ωB97M-V/C-PCM//B3LYP-D4 run on Zr–O bond cleavage in Zr(OH)3-OZr(OH)3 (a cluster model of ZrO2) by HF in aqueous solution, 1 further explicit water, etchant at 1 mol/L, a path on which the metal first binds the new group (remark: this method missed its lab check; the change with temperature is unreliable; rough, as its top isn't a saddle; the metal has fewer neighbors than in many solids, so may react far more easily than its film; the metal may hold too few waters; ωB97M-V's barriers on metals are below measured ones; forms with a further bridge, which can be much lower, were left out) finished: base-10 logarithm of the per-bond Eyring rate in s⁻¹ at 80 °C and an etchant concentration of 1 mol L⁻¹ = 3.2
ωB97M-V/SMD//B3LYP-D4 run on the aqueous cleavage of the Si-N bond of Si(NH2)2(OH)-NHSiH3 (a cluster model of silicon nitride) by OH⁻, 2 further explicit waters, etchant at 1 mol/L, associative path (remark: this method missed its lab check; ωB97M-V's Si-N barriers are far below those from measured etch rates) finished: gas-phase electronic contribution to ΔG‡ at 25 °C = 53.1 kJ/mol, implicit solvation contribution to the free energy barrier at 25 °C = 6.1 kJ/mol, ΔZPE‡ at 25 °C = -4.5 kJ/mol, thermal enthalpy correction to ΔG‡ (excluding ZPE) at 25 °C = -3.9 kJ/mol, entropic contribution (−TΔS‡) to the Gibbs free energy of activation at 25 °C = 10.1 kJ/mol
HISS run on interstitial H near the interface of SiO2 on Si0.5Ge0.5(001) strained to Si, 8.6 Å into the Si0.5Ge0.5 from interface 1, bonded to 1 Ge + 1 Si at charge +1, bonded to 1 Si at charge -1, Fermi level at the VBM of Si0.5Ge0.5, against H2 molecules (remark: one site in one model; not checked against measurements) finished: formation energy of the -1 charge state = 2.16 eV
HSE06 ΔSCF on r2SCAN+rVV10 geometries run on hydroxylated monoclinic HfO2(001), with 7.6 bridging OH per nm², F atom (bonded to C, and to Hf of the surface) of intact adsorbed hexafluoroacetylacetone (enol), coverage 0.95 per nm² (remark: its lab check passed, but had no case like this; at best metastable, as a reacted form is lower) finished: BE(F 1s) relative to E_vac of the surface prior to adsorption (single-line experimental calibration) = 693.61 eV
ωB97M-V/SMD//B3LYP-D4 run on HF attack on SiH(OH)2-H with Si–H cleavage in water, 3 further explicit waters, etchant at 1 mol/L, associative path (remark: this method missed its lab check) finished: Gibbs energy of activation at 25 °C taken as the largest increase from the reactants or any preceding minimum = 67.1 kJ/mol, base-10 logarithm of the per-bond Eyring rate in s⁻¹ at 25 °C and an etchant concentration of 1 mol L⁻¹ = 1.0, log10 of the dilute-limit bimolecular TST rate constant per bond in M⁻¹ s⁻¹ at 25 °C = 1.0
r2SCAN-D4//ωB97X-D3(BJ) run on reaction RuF5(g) + SiHCl3(g) → Ru(SiCl3)F4(g) + HF(g) (remark: not checked against measurements; a far lower saddle may exist) finished: enthalpy change from separated reactants to the quartet-path TS at 298 K = 49.9 kJ/mol
HSE06 on r2SCAN geometries run on amorphous In-Ga oxide (In:Ga = 1:5), Ga atom (neighbours O at 1.89, 1.94, 1.97 and 2.04 Å; H at 1.58 Å; nearest metal Ga at 2.96 Å; 1.58 Å from the defect) at interstitial H (charge -1; as H on metal; nearest metals Ga at 1.6 Å, Ga at 1.9 Å, Ga at 2.6 Å, Ga at 2.9 Å and Ga at 3.0 Å) (remark: such values missed their lab check; a learned potential made the glass; usually not the lowest form at this charge) finished: quadrupole interaction constant C_Q of the ⁷¹Ga nucleus = -22.8 MHz, EFG asymmetry parameter η = 0.70
HSE06 on r2SCAN geometries run on non-crystalline Ga2O3, O atom (bonded to 3 Ga; 3.17 Å from the defect) at interstitial H (charge +1; as a hydroxyl; nearest metals Ga at 2.4 Å, Ga at 2.4 Å, Ga at 2.8 Å, Ga at 3.0 Å and Ga at 3.3 Å) (remark: such values missed their lab check; a learned potential made the glass) finished: NQCC C_Q for ¹⁷O = 4.49 MHz